Calculations on S at a vacancy trap on the N sublattice of Ti$_2$N (dititanium nitride) in P4$_2$/mnm, #136 (relative to the defect-free crystal, S adjacent to 6 Ti, H$_2$S as S source and H$_2$ as by-product, pure N as reservoir for the removed N) with PBEsol on rescaled r2SCAN geometries (remark: not checked against measurements) yield an E$_{sol}$ (no ZPE) of 2.63 eV and a solution energy with zero-point vibrational energy (ZPVE) evaluated at the r2SCAN level of 2.58 eV.
Calculations on an excess Rh atom in non-crystalline GeSe$_2$ (charge +3, Fermi level at the gap centre, ⟨lowest-energy site⟩ averaged over the simulation cells) with r2SCAN+rVV10 on r2SCAN geometries (remark: not checked against measurements; a learned potential made the glass; the guest binds to a flaw of the glass in some cells; the glass settled further in some cells) yield an E$_{sol}$ (ref. bulk Rh) of 2.18 eV and an E$_{sol}$ (ref. free Rh atom) of -3.61 eV.
With RPBE on rescaled r2SCAN geometries, we obtain for C at a vacancy trap on the Ta sublattice of TaN (tantalum nitride) in P$\bar{6}$2m, #189 (the lowest of the inequivalent Ta sites, C next to 1 N, host N displaced off the lattice sites, including the vacancy's formation, C taken from diamond, removed Ta referred to the pure element) (remark: not checked against measurements; a site further from the vacancy may bind it more) an E$_{sol}$ (no ZPE) of 5.16 eV.
With DFT-r2SCAN, we obtain for F at a vacancy trap on the Si sublattice of WSi$_2$ (tungsten disilicide) in I4/mmm, #139 (F coordinated by 1 W and 4 Si, vacancy formation energy included, F from HF releasing H$_2$, removed Si referenced to elemental Si) (remark: not checked against measurements; vacancy energies converge slowly with the cell's size in this crystal) an E$_{sol}$ (no ZPE) of 3.32 eV and a heat of solution with zero-point correction of 3.25 eV.
With RPBE on rescaled r2SCAN geometries, we obtain for I at a vacancy trap on the Ti sublattice of TiAl$_3$ (titanium trialuminide) in I4/mmm, #139 (I with 3 Ti and 9 Al neighbors, one Al leaving its site to form the antisite Al_Ti, incl. vacancy formation, μ_I from I2(g), μ_Ti from pure Ti) (remark: not checked against measurements) an E$_{sol}$ (no ZPE) of 4.58 eV and a solution energy with zero-point vibrational energy (ZPVE) evaluated at the r2SCAN level of 4.60 eV.
Calculations on C at a vacancy trap on the N sublattice of HfN (hafnium nitride) in Fm$\bar{3}$m, #225 (relative to the defect-free crystal, C adjacent to 6 Hf, CH$_4$ as C source and H$_2$ as by-product, pure N as reservoir for the removed N) with r2SCAN+rVV10 on rescaled r2SCAN geometries (remark: not checked against measurements) yield an E$_{sol}$ (no ZPE) of 2.41 eV and a solution energy with zero-point vibrational energy (ZPVE) evaluated at the r2SCAN level of 1.86 eV.
Calculations on a Na interstitial in Ta$_2$C (tantalum hemicarbide) in P$\bar{3}$m1, #164 with RPBE on r2SCAN geometries (remark: not checked against measurements) yield a solution energy of Na relative to bulk Na of 8.51 eV.
With optB86b-vdW on r2SCAN geometries, we obtain for substitutional Os on the Ni site in Ni$_3$Si (trinickel silicide) in Pm$\bar{3}$m, #221 (remark: not checked against measurements) a defect formation energy of dissolved Os, chemical potentials fixed by bulk Os and bulk Ni of 1.32 eV.
Calculations on Ta on Zr's site in ZrC in Fm-3m (rich limits set by the pure elements or spontaneous vacancies, ignoring other compounds) with optB86b-vdW on r2SCAN geometries (remark: not checked against measurements) yield a solution energy of Ta under Zr-rich conditions, relative to bulk Ta of -0.57 eV and a solution energy of Ta under C-rich conditions, relative to bulk Ta of -1.76 eV.
With optB86b-vdW on r2SCAN geometries, we obtain for Li on Si's site in TiSi in Pnma (remark: not checked against measurements) a defect formation energy of dissolved Li, chemical potentials fixed by bulk Li and bulk Si of 2.13 eV.
Calculations on an Ir interstitial in V$_2$N (divanadium nitride) in P$\bar{3}$1m, #162 with PBEsol on r2SCAN geometries (remark: not checked against measurements) yield a solution energy of Ir relative to bulk Ir of 4.78 eV.
Calculations on F at a vacancy trap on the B sublattice of TiB$_2$ (titanium diboride) in P6/mmm, #191 (F coordinated by 3 Ti and 4 B, vacancy formation energy included, F from HF releasing H$_2$, removed B referenced to elemental B) with RPBE on rescaled r2SCAN geometries (remark: not checked against measurements) yield an E$_{sol}$ (no ZPE) of 6.58 eV and a solution energy with zero-point vibrational energy (ZPVE) evaluated at the r2SCAN level of 6.56 eV.
Calculations on substitutional Y on the vanadium site in VN (vanadium nitride) in P$\bar{6}$m2, #187 (chemical potentials bounded by the elemental phases or spontaneous vacancy formation, competing compounds not considered) with optB86b-vdW on r2SCAN geometries (remark: not checked against measurements; a structure wasn't relaxed in its final electronic state) yield a solution energy of Y under V-rich conditions, relative to bulk Y of 3.60 eV and a solution energy of Y under N-rich conditions, relative to bulk Y of 0.87 eV.
Calculations on interstitial Nb in ZrSi2 in Cmcm with optB86b-vdW on r2SCAN geometries (remark: not checked against measurements) yield a solution energy of Nb relative to bulk Nb of 2.59 eV.
With DD-PBE0 on r2SCAN geometries, we obtain for an excess Mg atom in non-crystalline CaMgSi$_2$O$_6$ (charge +1, Fermi level at the gap centre, ⟨lowest-energy site⟩ averaged over the simulation cells) (remark: not checked against measurements; a learned potential made the glass; charge or spin leaves the guest in some cells; an electronic state is unsure) an E$_{sol}$ (ref. free Mg atom) of -2.37 eV.
With DFT-r2SCAN, we obtain for a P interstitial in Mo$_3$Al in Pm$\bar{3}$n, #223 (preferred site, P with 3 Mo and 2 Al as neighbors, host Mo displaced from regular lattice positions, PH$_3$ as P source and H$_2$ as by-product) (remark: not checked against measurements) an E$_{sol}$ (no ZPE) of 4.34 eV and a heat of solution with zero-point correction of 4.17 eV.
Calculations on an excess Al atom in non-crystalline La$_2$Hf$_2$O$_7$ (charge +1, Fermi level at the gap centre, ⟨lowest-energy site⟩ averaged over the simulation cells) with HSE06 on r2SCAN geometries (remark: not checked against measurements; a learned potential made the glass; charge or spin leaves the guest in some cells) yield an E$_{sol}$ (ref. free Al atom) of -4.02 eV.
Calculations on Ir on a lattice site in Mo (molybdenum) in Im$\bar{3}$m, #229 with DFT-r2SCAN (remark: not checked against measurements) yield a solution energy of Ir relative to bulk Ir of 0.33 eV.
Calculations on Na on Ni's site in Ni2Si in Pnma (the lowest of the inequivalent sites, rich limits set by the pure elements or spontaneous vacancies, ignoring other compounds) with PBEsol on r2SCAN geometries (remark: not checked against measurements) yield a solution energy of Na under Ni-rich conditions, relative to bulk Na of 2.89 eV and a solution energy of Na under Si-rich conditions, relative to bulk Na of 1.95 eV.
With DFT-r2SCAN, we obtain for substitutional Cr on the Si site in CoSi$_2$ (cobalt disilicide) in Fm$\bar{3}$m, #225 (remark: not checked against measurements) a defect formation energy of dissolved Cr, chemical potentials fixed by bulk Cr and bulk Si of 0.91 eV.
With optB86b-vdW on r2SCAN geometries, we obtain for Fe on a lattice site in Zr (zirconium) in P6$_3$/mmc, #194 (remark: not checked against measurements) a solution energy of Fe relative to bulk Fe of 0.98 eV.
With PBEsol on r2SCAN geometries, we obtain for an extra Mg atom in amorphous Y2O3 (charge +2, Fermi level at mid-gap, mean over cells' lowest sites) (remark: not checked against measurements; a learned potential made the glass) an E$_{sol}$ (ref. bulk Mg) of -2.78 eV and an E$_{sol}$ (ref. free Mg atom) of -4.50 eV.
Calculations on substitutional Ir on the Pt site in PtAl$_2$ (platinum dialuminide) in Fm$\bar{3}$m, #225 (chemical potentials bounded by the elemental phases or spontaneous vacancy formation, competing compounds not considered) with DFT-r2SCAN (remark: not checked against measurements) yield a solution energy of Ir under Pt-rich conditions, relative to bulk Ir of 0.58 eV and a solution energy of Ir under Al-rich conditions, relative to bulk Ir of -2.32 eV.
Calculations on an excess K atom in non-crystalline Ta$_{39}$Al$_{14}$N$_{47}$ (initial guess: largest voids, structure relaxed, mean across sites) with PBEsol on r2SCAN geometries (remark: not checked against measurements; a learned potential made the glass) yield an E$_{sol}$ (ref. bulk K) of 1.96 eV.